First-principles data

monoclinic RhHo2Ge2 (C2/m, no. 12)
functional: r2SCAN meta-GGA
E_form: -1.04 eV/atom

Ti2WO6 (P21/c)
functional: r2SCAN+U
remark: the magnetic order is undecided
net magnetization: 0.22 Bohr magnetons per atom